Simulation summary

Within r2SCAN meta-GGA, Nb4Mo14Ru2B20H [P1] (no spin) is found to have a density of 8.42 g/cm³, a cohesive energy of 6.43 eV/atom and a states at Fermi level of 0.403 per eV per atom.

Within r2SCAN+D4, emplectite (BiCuS2) is found to have a density of 6.46 g/cm³ and an energy above competing phases of -4 meV/atom. In experiments on it, the density is 6.38 g/cm³ (emplectite).

Within r2SCAN meta-GGA, Ba32Y15CuO48F16 [Cm] is found to have a density of 5.52 g/cm³, an energy above competing phases of 11 meV/atom and a cohesive energy of 5.92 eV/atom.

Within r2SCAN meta-GGA, Ac2O3 [P-3m1] (non-spin-polarized) is found to have a density of 9.09 g/cm³ and a cohesive energy of 6.71 eV/atom. In the lab, Ac2O3 (P-3m1) shows a density of 9.19 g/cm³ (printed as specific gravity).

TaWC2 [P6_3/mmc] was studied in r2SCAN meta-GGA, where its density equals 15.12 g/cm³, its energy above competing phases equals 192 meV/atom, its cohesive energy equals 8.01 eV/atom and its states at Fermi level equals 0.44 per eV per atom.

Within r2SCAN meta-GGA, Rh2InAs [P21/c] is found to have a density of 9.67 g/cm³, an energy above competing phases of -8 meV/atom, a cohesive energy of 4.58 eV/atom and a states at Fermi level of 0.41 per eV per atom.

BaAl2ON2 [Pca21] was studied in r2SCAN+rVV10, where its density equals 4.59 g/cm³, its energy above competing phases equals 126 meV/atom and its cohesive energy equals 5.63 eV/atom.

Within r2SCAN meta-GGA, W4O13 [P1] is found to have a density of 5.80 g/cm³, an energy above competing phases of 22 meV/atom and a cohesive energy of 6.20 eV/atom.

Within r2SCAN meta-GGA, TaSb3O8 [Pc] is found to have a density of 6.99 g/cm³, an energy above competing phases of -1 meV/atom and a cohesive energy of 5.12 eV/atom.

RbLuO2 [R-3m] was studied in r2SCAN meta-GGA, where its density equals 7.48 g/cm³, its energy above competing phases equals -98 meV/atom and its cohesive energy equals 5.64 eV/atom. In the lab, RbLuO2 (R-3m) shows a density of 7.6 g/cm³.

Within r2SCAN+rVV10, Ag5ScIn4Se10 [I-42d] is found to have a density of 5.52 g/cm³, an energy above competing phases of 39 meV/atom and a cohesive energy of 3.49 eV/atom.

CuMgTeSe3O10 [P1] was studied in r2SCAN+rVV10, where its density equals 4.69 g/cm³, its energy above competing phases equals 38 meV/atom and its cohesive energy equals 3.98 eV/atom.

Within r2SCAN+rVV10, Ba2HfS6 [P2_1] (non-spin-polarized) is found to have a density of 4.44 g/cm³ and a cohesive energy of 4.99 eV/atom.

Within r2SCAN meta-GGA, Th3W4N12 [R3] is found to have a density of 10.55 g/cm³ and a cohesive energy of 6.69 eV/atom.

CdBeS2 [Pna2_1] was studied in r2SCAN+rVV10, where its density equals 4.08 g/cm³, its energy above competing phases equals 25 meV/atom and its cohesive energy equals 3.83 eV/atom.

GaSiTe [P6_3mc] was studied in r2SCAN+D4, where its density equals 4.66 g/cm³ and its energy above competing phases equals 27 meV/atom.